Relaxed structures from a DFT study of these cases:
- an O vacancy with added NH near the interface of amorphous HfO2 on amorphous SiO2
- an O vacancy near the interface of amorphous HfO2 on amorphous SiO2

They can include metastable forms and reference structures, such as a clean host or a free molecule. Learned potentials proposed many of the starting structures, and made any amorphous part.

A periodic cell (HHf40NO149Si35, charge +2), relaxed in r2SCAN:
226
Lattice="11 0 0 0 11 0 0 0 24.3671" pbc="T T T"
Si 8.03 2.338 0.147
O 7.023 3.631 0.102
Hf 7.967 7.366 0.133
Hf 3.221 10.71 0.234
O 0.778 8.578 0.544
O 1.105 3.295 0.589
O 7.08 1.188 0.869
Hf 4.302 7.568 0.896
O 9.33 2.795 1.047
Hf 10.538 4.676 1.138
O 8.663 5.747 1.308
O 6.209 8.071 1.258
Hf 10.758 10.188 1.284
O 1.489 0.218 1.371
O 9.015 8.648 1.48
Hf 7.35 10.098 1.541
O 3.93 0.844 1.841
O 3.458 9.278 1.83
O 9.127 0.175 2.039
Hf 2.201 2.119 2.044
O 4.144 3.3 2.332
O 0.501 5.957 2.386
Hf 5.659 1.912 2.525
O 3.33 6.707 2.453
O 7.382 2.935 2.87
O 5.879 10.828 2.873
Hf 7.728 4.924 2.952
O 0.253 1.77 3.073
Hf 9.284 1.955 3.123
O 0.175 9.075 3.053
O 9.737 4.191 3.224
Hf 1.61 7.607 3.278
O 1.792 3.712 3.391
O 5.798 5.465 3.372
O 7.668 9.296 3.426
Hf 3.772 4.934 3.475
Hf 3.697 10.477 3.469
Hf 9.355 8.27 3.606
O 2.586 1.09 3.93
O 8.187 6.628 4.026
Hf 0.268 5.048 4.405
O 2.778 8.799 4.418
O 8.29 0.684 4.463
O 5.465 1.757 4.518
O 2.147 6.043 4.628
O 10.854 7.082 4.675
Hf 6.719 10.272 4.887
Hf 1.167 2.12 4.974
O 4.729 10.264 5.135
O 7.391 4.419 5.185
O 9.925 2.536 5.298
O 3.92 4.016 5.271
Hf 6.534 6.358 5.348
O 6.213 8.321 5.391
O 0.285 0.339 5.641
O 4.536 6.396 5.646
O 9.265 8.935 5.582
O 1.26 3.964 5.849
Hf 4.191 8.452 6.076
Hf 9.258 0.57 6.217
Hf 4.582 2.333 6.171
O 10.053 5.258 6.208
O 2.585 1.792 6.531
Hf 8.694 3.783 6.47
Hf 2.804 5.317 6.55
Hf 9.826 7.295 6.62
O 7.417 10.743 6.78
O 2.908 9.86 6.933
O 7.8 6.54 7.016
Hf 0.987 10.186 7.078
O 8.403 1.976 7.327
O 0.53 8.227 7.293
O 4.966 0.713 7.371
O 3.193 7.139 7.549
O 6.001 3.011 7.566
O 3.474 3.872 7.932
O 1.21 5.658 7.89
O 5.057 8.914 7.852
O 10.101 10.631 7.902
Hf 6.756 1.031 8.275
Hf 2.118 2.312 8.445
O 0.279 2.948 8.396
O 8.754 4.319 8.509
O 1.667 0.294 8.615
O 5.546 5.829 8.591
Hf 3.824 10.568 8.663
O 9.659 6.819 8.884
Hf 1.679 7.441 8.932
Hf 10.717 4.739 8.963
Hf 7.621 6.133 9.099
Hf 5.152 3.921 9.232
Hf 4.737 7.61 9.321
O 3.666 1.554 9.547
O 3.051 8.907 9.502
O 5.956 10.6 9.547
O 6.803 7.834 9.708
O 8.458 1.025 9.759
O 0.358 8.883 9.916
Hf 10.123 10.722 9.884
O 6.089 2.269 10.147
O 3.16 6.512 10.204
O 6.916 4.571 10.263
O 0.627 6.062 10.308
Hf 8.176 2.941 10.529
O 2.089 3.633 10.537
O 10.11 3.72 10.774
O 8.97 9.29 10.786
Hf 10.293 7.56 10.918
Hf 6.923 9.542 10.907
O 0.088 0.969 11.001
N 3.576 3.845 10.984
O 8.545 6.422 11.302
O 5.017 8.535 11.29
Hf 4.312 1.804 11.505
O 3.965 10.853 11.616
Hf 2.307 5.525 11.677
Hf 0.53 2.654 11.858
O 7.017 0.019 12.21
Si 4.168 9.451 12.335
O 8.105 2.434 12.401
O 0.832 7.131 12.39
O 2.461 1.893 12.475
Si 8.208 6.832 12.827
O 7.14 8.074 12.823
O 5.594 2.117 13.048
O 2.813 8.841 12.963
Si 7.063 1.377 13.082
O 0.977 4.411 13.104
O 3.533 6.044 13.218
O 9.602 7.594 13.259
O 5.164 9.611 13.642
O 0.356 2.026 13.764
Si 0.135 7.337 13.834
Si 1.861 1.471 13.944
H 5.124 3.907 13.922
O 7.772 5.688 13.862
Si 6.287 8.596 14.163
O 1.829 10.914 14.2
Si 2.11 9.365 14.332
O 7.534 0.967 14.577
O 9.644 4.059 14.57
Si 0.227 4.488 14.586
Si 4.361 6.141 14.552
O 5.578 7.207 14.648
O 0.686 8.648 14.554
O 5 4.494 14.709
O 0.221 6.107 14.835
O 2.863 2.152 14.999
Si 8.361 4.844 15.146
O 7.362 9.331 15.118
O 3.078 9.099 15.582
Si 7.877 10.819 15.648
O 7.216 3.836 15.742
O 0.843 3.895 15.951
O 3.598 6.234 15.962
O 9.437 10.897 16.097
Si 5.668 3.759 16.159
O 5.045 2.297 16.343
O 8.743 5.883 16.321
Si 3.467 1.883 16.475
O 0.472 1.407 16.84
O 3.193 0.384 16.942
O 7.099 0.121 17.017
Si 3.441 9.8 16.988
Si 1.031 2.901 17.221
O 5.008 9.663 17.24
O 5.094 4.668 17.344
Si 10.155 0.606 17.38
Si 4.311 6.108 17.428
O 2.636 2.838 17.481
O 5.515 7.139 17.647
Si 8.965 5.782 17.933
O 9.257 1.732 18.147
O 2.608 9.038 18.122
Si 6.257 10.242 18.053
O 8.857 4.237 18.345
O 10.324 6.504 18.404
O 10.488 10.511 18.527
O 0.286 3.356 18.582
O 3.213 6.424 18.555
O 7.045 8.954 18.637
O 7.794 6.477 18.74
Si 6.549 7.437 18.858
Si 9.73 3.05 18.971
Si 2.679 7.842 19.209
O 5.926 0.198 19.302
Si 10.681 7.199 19.83
O 1.227 7.59 19.77
Si 9.901 10.171 20.012
O 9.847 8.561 20.126
O 8.427 10.794 20.218
O 5.911 7.104 20.294
O 3.656 8.358 20.4
Si 6.972 0.423 20.52
O 9.517 2.925 20.575
O 7.094 2.007 20.765
O 10.407 6.149 21.042
O 10.862 10.845 21.138
Si 4.704 7.494 21.292
Si 8.233 2.824 21.568
O 3.881 6.2 21.792
O 6.338 10.726 21.811
O 7.654 4.275 21.979
O 0.937 7.518 22.539
O 5.39 8.357 22.492
Si 0.338 0.267 22.618
O 0.861 1.822 22.63
Si 10.577 6.574 22.607
O 2.495 4.057 22.791
O 5.111 4.132 22.776
O 8.523 2.042 22.983
Si 3.789 5.057 22.954
Si 6.095 9.729 23.021
O 1.658 10.242 22.976
O 9.318 7.434 23.097
Si 6.607 4.575 23.191
Si 1.831 2.777 23.536
Si 1.552 8.612 23.512
O 6.688 6.105 23.634
O 10.751 5.361 23.674
O 3.137 8.549 23.835
O 10.338 10.897 23.805
O 7.457 9.407 23.858
O 5.13 10.421 24.116
O 2.932 1.776 24.186
O 3.838 5.84 24.36

A periodic cell (HHf40NO149Si35, charge +3, net moment 1 μB), relaxed in r2SCAN:
226
Lattice="11 0 0 0 11 0 0 0 24.3671" pbc="T T T"
Si 7.943 2.368 0.134
O 6.986 3.684 0.06
Hf 7.985 7.376 0.057
Hf 3.228 10.762 0.225
O 0.702 8.675 0.473
O 1.122 3.287 0.6
O 6.998 1.26 0.94
Hf 4.286 7.607 0.871
O 9.265 2.809 1.026
Hf 10.531 4.669 1.083
O 6.197 8.045 1.196
Hf 10.741 10.303 1.24
O 1.529 0.262 1.284
O 8.669 5.837 1.412
O 8.998 8.711 1.372
Hf 7.227 10.092 1.454
O 3.918 0.883 1.876
O 3.324 9.258 1.915
O 9.022 0.143 1.98
Hf 2.177 2.102 2.049
O 0.598 5.9 2.289
O 4.143 3.378 2.48
O 3.412 6.713 2.478
Hf 5.627 1.96 2.644
O 5.785 10.799 2.92
O 0.182 1.594 2.964
Hf 9.21 1.915 3.042
O 7.342 3.031 2.956
O 0.19 9.145 2.955
Hf 7.847 4.998 3.11
O 9.775 4.16 3.191
Hf 1.658 7.704 3.227
O 7.518 9.163 3.287
Hf 9.32 8.316 3.39
O 1.627 3.553 3.526
Hf 3.696 10.463 3.504
Hf 3.96 5.069 3.611
O 5.928 5.52 3.599
O 2.503 0.999 3.916
O 8.145 0.633 4.347
Hf 0.329 5.07 4.255
O 8.306 6.679 4.258
O 10.915 7.168 4.418
O 2.751 8.774 4.538
O 5.343 1.713 4.609
O 2.178 6.001 4.622
Hf 6.659 10.152 4.805
Hf 1.056 1.949 4.936
O 9.958 2.351 5.151
O 3.897 3.93 5.335
O 9.225 9.116 5.316
O 4.663 10.231 5.255
O 7.576 4.451 5.418
O 6.154 8.244 5.474
O 0.246 0.171 5.648
Hf 6.566 6.272 5.623
O 4.48 6.374 5.582
O 1.289 3.876 5.801
O 10.161 5.324 5.952
Hf 9.18 0.385 6.051
Hf 9.852 7.365 6.221
Hf 4.179 8.43 6.171
Hf 4.452 2.21 6.3
Hf 9.035 3.673 6.498
O 2.428 1.602 6.59
Hf 2.853 5.28 6.552
O 7.277 10.7 6.688
O 8.056 6.825 7.027
O 0.441 8.255 7.089
O 8.408 1.877 7.167
Hf 0.823 10.274 7.282
O 2.71 9.636 7.52
O 4.841 0.608 7.599
O 5.943 2.875 7.61
O 3.355 6.994 7.636
O 0.155 3.21 7.74
O 1.222 5.724 7.773
O 9.812 10.45 7.817
O 3.451 3.759 7.925
O 5.088 8.817 7.977
O 5.877 5.786 8.081
Hf 6.802 0.97 8.177
Hf 1.897 2.329 8.448
O 8.926 4.384 8.403
Hf 1.685 7.615 8.637
O 0.854 0.628 8.796
Hf 7.864 6.147 8.96
Hf 4.099 10.34 9.008
Hf 5.202 4.111 9.142
Hf 10.912 4.769 9.051
O 9.88 6.692 9.109
Hf 4.857 7.339 9.39
O 3.327 1.383 9.599
O 6.165 10.524 9.581
O 8.377 1.217 9.668
O 0.437 9.072 9.667
O 6.897 7.684 9.76
O 3.182 8.468 9.78
Hf 10.093 10.89 9.816
O 1.388 3.567 10.103
O 6.987 4.659 10.114
O 4.002 5.616 10.148
O 1.101 6.351 10.215
O 5.8 2.424 10.29
Hf 8.052 2.992 10.612
O 9.098 9.317 10.73
O 9.905 3.813 10.799
Hf 10.474 7.68 10.842
Hf 7.071 9.379 10.979
O 10.646 1.042 11.302
O 5.13 8.38 11.327
O 4.106 10.684 11.3
Hf 4.171 1.724 11.375
O 8.864 6.606 11.539
Hf 0.396 2.771 11.738
N 3.562 3.83 11.651
Hf 2.345 5.647 11.797
O 7.225 10.964 12.166
Si 4.239 9.382 12.268
O 2.306 1.73 12.367
O 0.723 7.171 12.447
O 7.841 2.513 12.471
O 1.048 4.465 12.884
O 7.289 8.175 12.889
O 2.806 9.043 12.903
Si 8.395 6.948 13.041
Si 7.122 1.23 13.125
O 5.459 1.645 13.17
O 3.477 6.338 13.226
O 5.254 9.697 13.517
O 9.63 7.644 13.823
Si 1.724 1.427 13.892
O 0.418 2.41 13.874
O 7.756 5.756 13.892
Si 0.195 7.228 14.01
O 1.306 10.889 14.019
H 5.113 1.828 14.066
Si 6.326 8.675 14.172
Si 2.059 9.486 14.294
O 9.603 4.049 14.407
Si 0.243 4.214 14.498
O 7.587 0.952 14.624
O 4.982 4.708 14.631
Si 4.38 6.223 14.563
O 5.565 7.345 14.626
O 0.96 8.423 14.747
O 0.403 5.857 14.77
O 2.876 1.816 14.929
Si 8.371 4.837 15.104
O 7.354 9.388 15.182
O 3.166 9.621 15.434
O 7.188 3.891 15.698
Si 7.932 10.826 15.734
Si 5.589 3.942 15.947
O 3.566 6.449 15.946
O 5.032 2.409 16.043
O 0.709 3.777 15.995
O 9.5 10.904 16.122
O 8.872 5.798 16.304
Si 3.527 1.906 16.428
O 0.583 1.296 16.945
Si 3.538 9.927 16.97
O 7.17 0.148 17.106
O 3.42 0.515 17.199
O 5.095 9.641 17.166
Si 1.064 2.845 17.256
O 2.683 2.927 17.34
O 5.003 4.684 17.264
Si 10.211 0.56 17.441
Si 4.252 6.132 17.393
O 5.463 7.138 17.705
Si 9.015 5.748 17.919
O 2.655 9.025 17.955
Si 6.303 10.193 18.063
O 9.336 1.708 18.192
O 8.986 4.225 18.405
O 10.32 6.565 18.398
O 3.139 6.416 18.526
O 7.11 8.898 18.598
O 10.422 10.422 18.568
O 0.391 3.269 18.665
O 7.768 6.383 18.669
Si 6.57 7.392 18.843
Si 9.818 3.017 19.027
Si 2.677 7.88 19.107
O 5.9 0.08 19.345
O 1.22 7.746 19.714
Si 10.707 7.239 19.817
Si 9.851 10.143 20.067
O 9.821 8.538 20.232
O 5.975 7.127 20.321
O 3.695 8.391 20.275
O 8.369 10.729 20.331
Si 6.921 0.407 20.556
O 9.551 2.866 20.625
O 7.087 1.999 20.705
O 10.512 6.142 21.011
O 10.842 10.889 21.125
Si 4.699 7.535 21.217
Si 8.215 2.793 21.545
O 3.848 6.266 21.743
O 7.66 4.26 21.93
O 6.227 10.853 21.904
O 1.003 7.516 22.54
O 5.308 8.422 22.453
Si 0.353 0.34 22.577
O 0.907 1.881 22.598
Si 10.639 6.576 22.569
O 5.102 4.195 22.707
O 2.495 4.122 22.807
Si 3.79 5.126 22.902
O 1.666 10.303 22.933
O 8.423 2.013 22.983
Si 6.059 9.74 23.022
Si 6.607 4.601 23.119
O 9.376 7.423 23.071
Si 1.87 2.815 23.524
O 6.731 6.135 23.539
Si 1.535 8.683 23.479
O 10.757 5.35 23.643
O 10.352 0.023 23.78
O 7.458 9.389 23.781
O 3.113 8.649 23.867
O 2.988 1.815 24.163
O 3.864 5.914 24.312
O 5.205 10.334 24.294

A periodic cell (HHf40NO149Si35, charge +3, net moment 1 μB), relaxed in r2SCAN:
226
Lattice="11 0 0 0 11 0 0 0 24.3671" pbc="T T T"
O 6.986 3.682 0.083
Hf 7.975 7.373 0.074
Si 7.942 2.363 0.15
Hf 3.214 10.756 0.233
O 0.688 8.666 0.469
O 1.116 3.284 0.606
O 6.991 1.251 0.94
Hf 4.275 7.605 0.882
O 9.265 2.801 1.037
Hf 10.525 4.667 1.095
O 6.186 8.046 1.208
Hf 10.729 10.289 1.243
O 1.511 0.259 1.288
O 8.663 5.824 1.406
O 8.986 8.703 1.387
Hf 7.223 10.089 1.471
O 3.904 0.875 1.881
O 3.315 9.255 1.918
O 9.018 0.142 1.986
Hf 2.165 2.098 2.062
O 0.585 5.9 2.302
O 4.131 3.368 2.477
O 3.4 6.709 2.485
Hf 5.618 1.954 2.638
O 5.779 10.794 2.922
O 0.181 1.597 2.981
O 7.338 3.015 2.956
O 0.182 9.133 2.959
Hf 9.21 1.91 3.06
Hf 7.834 4.984 3.104
O 9.768 4.157 3.197
Hf 1.649 7.695 3.244
O 7.518 9.174 3.306
Hf 9.312 8.312 3.414
O 1.622 3.557 3.531
Hf 3.689 10.46 3.511
Hf 3.947 5.058 3.614
O 5.916 5.506 3.585
O 2.503 1.002 3.929
O 8.288 6.67 4.242
Hf 0.319 5.065 4.271
O 8.152 0.63 4.363
O 10.906 7.162 4.441
O 2.746 8.775 4.545
O 5.347 1.702 4.601
O 2.171 5.998 4.63
Hf 6.653 10.164 4.825
Hf 1.053 1.953 4.952
O 9.952 2.361 5.168
O 3.884 3.917 5.332
O 9.22 9.098 5.34
O 4.655 10.233 5.261
O 7.568 4.444 5.404
O 6.153 8.247 5.474
O 0.232 0.175 5.636
Hf 6.568 6.273 5.61
O 4.483 6.365 5.579
O 1.284 3.875 5.815
O 10.151 5.318 5.971
Hf 9.169 0.387 6.082
Hf 4.183 8.426 6.177
Hf 4.45 2.194 6.288
Hf 9.859 7.363 6.256
Hf 9.015 3.676 6.502
O 2.419 1.585 6.605
Hf 2.854 5.273 6.557
O 7.274 10.71 6.706
O 8.048 6.805 7.028
O 0.456 8.268 7.091
O 8.404 1.883 7.196
Hf 0.839 10.291 7.266
O 2.715 9.623 7.528
O 4.854 0.604 7.589
O 5.936 2.896 7.562
O 3.368 6.987 7.636
O 0.175 3.204 7.756
O 1.222 5.736 7.765
O 9.833 10.432 7.819
O 3.449 3.76 7.929
O 5.095 8.816 7.973
O 5.877 5.774 8.095
Hf 6.785 0.999 8.211
O 8.919 4.362 8.423
Hf 1.935 2.311 8.483
Hf 1.699 7.626 8.63
O 0.859 0.619 8.795
Hf 10.92 4.756 9.043
Hf 7.854 6.128 8.967
Hf 4.09 10.358 9.02
Hf 5.206 4.082 9.133
O 9.877 6.684 9.088
Hf 4.872 7.346 9.375
O 3.358 1.357 9.576
O 6.158 10.521 9.591
O 8.414 1.177 9.679
O 0.449 9.053 9.68
O 6.909 7.677 9.759
O 3.193 8.466 9.784
Hf 10.112 10.875 9.821
O 1.425 3.587 10.126
O 6.973 4.653 10.142
O 3.981 5.63 10.145
O 5.877 2.363 10.16
O 1.103 6.337 10.2
Hf 8.073 2.975 10.591
O 9.111 9.296 10.734
O 9.938 3.793 10.792
Hf 10.469 7.664 10.822
Hf 7.081 9.388 10.979
O 10.721 1.009 11.306
O 5.145 8.37 11.327
O 4.083 10.669 11.295
Hf 4.261 1.714 11.433
O 8.861 6.573 11.536
N 3.651 3.842 11.566
Hf 0.418 2.753 11.741
Hf 2.356 5.611 11.726
O 7.249 10.916 12.204
Si 4.238 9.369 12.251
O 2.365 1.777 12.375
O 7.892 2.481 12.438
O 0.718 7.158 12.43
O 1.095 4.461 12.871
O 7.284 8.131 12.904
O 2.812 8.995 12.896
O 5.475 1.727 12.996
Si 8.384 6.899 13.034
Si 7.038 1.25 13.087
O 3.533 6.262 13.208
O 5.237 9.663 13.523
H 5.19 4.172 13.84
Si 1.811 1.479 13.904
O 0.47 2.424 13.889
O 7.723 5.694 13.881
O 9.613 7.551 13.855
Si 0.201 7.214 13.991
O 1.436 10.933 14.062
Si 6.339 8.68 14.169
Si 2.079 9.472 14.282
O 9.652 4.066 14.387
Si 0.3 4.213 14.492
O 7.524 0.979 14.601
Si 4.359 6.288 14.563
O 4.991 4.633 14.674
O 5.582 7.328 14.664
O 0.913 8.462 14.697
O 0.479 5.858 14.764
O 2.914 1.946 14.962
Si 8.41 4.816 15.088
O 7.347 9.404 15.184
O 3.185 9.481 15.438
O 7.223 3.848 15.695
Si 7.902 10.872 15.704
O 0.739 3.796 16.008
O 3.57 6.348 15.951
Si 5.679 3.825 16.11
O 9.473 10.956 16.099
O 5.059 2.364 16.262
O 8.884 5.77 16.295
Si 3.508 1.894 16.475
O 0.553 1.324 16.959
Si 3.519 9.887 16.959
O 7.167 0.18 17.098
O 3.301 0.466 17.149
O 5.087 9.695 17.169
Si 1.053 2.86 17.277
O 5.085 4.731 17.282
Si 10.176 0.587 17.433
O 2.675 2.91 17.408
Si 4.255 6.137 17.425
O 5.405 7.205 17.714
Si 8.992 5.754 17.916
O 2.664 8.972 17.957
Si 6.298 10.24 18.061
O 9.307 1.735 18.195
O 8.937 4.243 18.437
O 10.286 6.574 18.408
O 3.122 6.375 18.539
O 7.712 6.406 18.588
O 7.092 8.935 18.6
O 10.386 10.441 18.555
O 0.357 3.307 18.669
Si 6.547 7.435 18.835
Si 9.791 3.035 19.04
Si 2.666 7.85 19.125
O 5.894 0.122 19.345
O 1.206 7.721 19.715
Si 10.683 7.241 19.828
Si 9.838 10.159 20.062
O 9.812 8.552 20.226
O 5.974 7.136 20.313
O 3.682 8.363 20.287
O 8.358 10.745 20.336
Si 6.911 0.421 20.568
O 9.538 2.876 20.637
O 7.075 2.012 20.726
O 10.481 6.146 21.018
O 10.836 10.897 21.119
Si 4.702 7.523 21.23
Si 8.208 2.802 21.566
O 3.864 6.243 21.745
O 6.215 10.846 21.903
O 7.654 4.268 21.953
O 0.989 7.513 22.535
O 5.307 8.417 22.456
Si 0.343 0.334 22.579
O 0.894 1.877 22.606
Si 10.623 6.574 22.58
O 5.097 4.178 22.734
O 2.489 4.113 22.81
Si 3.786 5.113 22.916
O 1.655 10.296 22.931
O 8.42 2.015 22.996
Si 6.052 9.739 23.031
Si 6.599 4.598 23.145
O 9.36 7.421 23.08
Si 1.86 2.807 23.532
Si 1.525 8.676 23.479
O 10.751 5.347 23.649
O 6.711 6.134 23.558
O 10.339 0.009 23.778
O 7.449 9.389 23.791
O 3.103 8.639 23.868
O 2.978 1.805 24.164
O 3.849 5.912 24.319
O 5.188 10.333 24.292

A periodic cell (HHf40NO149Si35, charge +3, net moment 1 μB), relaxed in r2SCAN:
226
Lattice="11 0 0 0 11 0 0 0 24.3671" pbc="T T T"
O 7.003 3.636 0.121
Hf 8.01 7.346 0.078
Si 8 2.333 0.153
Hf 3.214 10.688 0.247
O 0.727 8.582 0.452
O 1.153 3.259 0.624
O 7.045 1.188 0.901
Hf 4.316 7.563 0.912
O 9.315 2.789 1.046
Hf 10.572 4.662 1.089
Hf 10.749 10.18 1.211
O 1.508 0.202 1.341
O 8.714 5.728 1.297
O 6.228 8.028 1.277
O 9.027 8.647 1.431
Hf 7.291 10.046 1.495
O 3.912 0.807 1.882
O 3.326 9.196 1.948
O 9.108 0.141 1.985
Hf 2.195 2.06 2.066
O 4.132 3.284 2.405
O 0.574 5.919 2.361
Hf 5.657 1.89 2.538
O 3.41 6.664 2.506
O 7.386 2.913 2.91
Hf 7.817 4.888 2.946
O 5.822 10.757 2.882
O 0.279 1.677 3.045
O 0.231 9.068 2.979
Hf 9.289 1.892 3.073
O 9.782 4.152 3.207
Hf 1.71 7.661 3.295
O 7.658 9.259 3.375
O 5.874 5.409 3.454
Hf 9.383 8.28 3.502
Hf 3.71 10.442 3.52
O 1.766 3.651 3.555
Hf 3.87 4.934 3.562
O 2.591 1.04 3.98
O 8.242 6.627 3.995
Hf 0.299 5.075 4.311
O 8.278 0.624 4.395
O 5.453 1.668 4.518
O 10.918 7.124 4.585
O 2.777 8.791 4.585
O 2.197 6.013 4.667
Hf 6.69 10.246 4.827
Hf 1.109 1.961 5.007
O 10.018 2.393 5.21
O 3.926 3.934 5.345
O 7.571 4.437 5.263
Hf 6.606 6.327 5.321
O 6.183 8.3 5.343
O 4.685 10.286 5.262
O 9.323 8.982 5.472
O 0.343 0.155 5.665
O 4.588 6.365 5.659
O 1.312 3.913 5.795
Hf 9.276 0.349 6.119
O 10.15 5.283 6.088
Hf 4.499 2.154 6.17
Hf 4.26 8.445 6.188
Hf 8.921 3.684 6.46
Hf 9.949 7.33 6.478
O 2.474 1.654 6.644
Hf 2.895 5.314 6.585
O 7.393 10.66 6.698
O 7.917 6.694 6.95
O 8.481 1.858 7.181
O 0.639 8.18 7.204
Hf 1 10.19 7.251
O 5.962 2.915 7.383
O 2.988 9.826 7.408
O 4.977 0.651 7.524
O 3.309 7.082 7.606
O 10.014 10.395 7.821
O 0.162 3.089 7.913
O 1.271 5.615 7.904
O 5.219 8.816 7.94
O 3.428 3.815 7.969
Hf 6.891 1.029 8.19
O 8.732 4.263 8.462
O 5.677 5.691 8.491
Hf 1.931 2.325 8.554
O 1.15 0.46 8.828
Hf 7.764 6.117 8.889
O 9.761 6.672 8.912
Hf 1.693 7.371 8.933
Hf 4.214 10.593 9.035
Hf 5.151 3.824 9.098
Hf 10.812 4.681 9.094
Hf 4.84 7.452 9.314
O 3.086 8.902 9.414
O 8.569 1.005 9.613
O 3.634 1.62 9.571
O 6.19 10.568 9.59
O 6.297 2.311 9.849
O 6.896 7.638 9.808
O 0.453 8.886 9.769
Hf 10.254 10.752 9.822
O 3.214 6.522 10.194
O 1.453 3.585 10.27
O 7.048 4.672 10.446
O 0.747 6.131 10.4
Hf 8.2 2.78 10.533
O 9.076 9.29 10.707
O 9.921 3.827 10.795
Hf 10.326 7.599 10.898
N 3.991 3.941 10.993
Hf 7.079 9.409 10.996
O 10.792 1.051 11.164
O 4.989 8.537 11.163
H 6.94 5.071 11.32
O 3.899 10.803 11.299
Hf 4.068 1.871 11.606
Hf 2.437 5.314 11.612
O 8.763 6.592 11.701
Hf 0.287 2.764 11.907
Si 4.133 9.47 12.208
O 7.294 10.922 12.19
O 8.03 2.406 12.405
O 2.286 1.967 12.469
O 0.406 7.515 12.529
O 5.534 1.782 12.863
O 7.141 8.188 12.889
O 2.816 8.884 12.92
O 0.957 4.479 13.032
Si 7.067 1.258 13.062
O 3.412 6.051 13.149
Si 8.263 6.997 13.178
O 5.179 9.793 13.419
O 0.22 2.139 13.831
Si 1.661 1.451 13.948
O 1.528 10.877 13.876
O 7.586 5.778 13.971
Si 0 7.479 14.097
O 9.388 7.718 14.082
Si 6.15 8.722 14.147
Si 2.101 9.447 14.293
O 9.577 4.21 14.381
Si 0.179 4.544 14.541
Si 4.286 6.129 14.511
O 5.343 7.386 14.501
O 7.448 0.983 14.595
O 4.984 4.665 14.655
O 0.84 8.623 14.829
O 0.343 6.12 14.852
O 2.747 1.928 15.002
Si 8.276 4.841 15.133
O 7.143 9.426 15.197
O 3.19 9.533 15.46
O 7.16 3.82 15.716
Si 7.763 10.873 15.717
O 0.688 3.853 15.901
O 3.496 6.376 15.911
Si 5.552 3.887 15.98
O 9.335 10.914 16.127
O 4.953 2.397 16.204
O 8.79 5.772 16.345
Si 3.428 1.937 16.478
O 0.416 1.381 16.866
Si 3.429 9.935 17.006
O 7.02 0.223 17.095
O 3.221 0.515 17.183
Si 0.952 2.908 17.188
O 5.015 4.713 17.277
Si 4.246 6.147 17.348
O 4.968 9.701 17.322
Si 10.085 0.599 17.409
O 2.558 2.95 17.387
O 5.459 7.184 17.589
Si 8.926 5.746 17.956
O 2.54 9.028 17.984
Si 6.223 10.277 18.113
O 9.215 1.728 18.2
O 10.28 6.496 18.407
O 8.792 4.24 18.49
O 3.17 6.448 18.515
O 10.379 10.477 18.542
O 0.238 3.367 18.565
O 7.045 8.974 18.607
O 7.74 6.494 18.685
Si 6.505 7.461 18.786
Si 9.706 3.043 19.013
Si 2.632 7.872 19.116
O 5.89 0.154 19.419
O 1.185 7.66 19.717
Si 10.661 7.204 19.808
Si 9.849 10.147 20.044
O 5.873 7.142 20.239
O 9.807 8.538 20.183
O 3.601 8.389 20.329
O 8.383 10.753 20.363
Si 6.938 0.432 20.611
O 9.556 2.878 20.629
O 7.095 2.024 20.781
O 10.454 6.124 21.018
O 10.874 10.844 21.114
Si 4.657 7.531 21.212
Si 8.249 2.811 21.583
O 3.862 6.24 21.781
O 7.701 4.271 22.013
O 6.271 10.858 21.964
O 5.332 8.407 22.427
O 1.022 7.474 22.503
Si 0.373 0.282 22.571
O 0.917 1.829 22.625
Si 10.654 6.541 22.568
O 2.526 4.068 22.83
O 5.125 4.162 22.754
Si 3.808 5.094 22.932
O 1.69 10.247 22.946
O 8.496 2.017 23.007
Si 6.067 9.713 23.042
O 9.402 7.389 23.104
Si 6.621 4.577 23.184
Si 1.886 2.766 23.543
Si 1.568 8.613 23.464
O 10.825 5.323 23.644
O 6.707 6.11 23.624
O 7.461 9.346 23.817
O 10.369 10.938 23.768
O 3.138 8.578 23.884
O 2.981 1.748 24.196
O 5.181 10.281 24.3
O 3.871 5.871 24.352
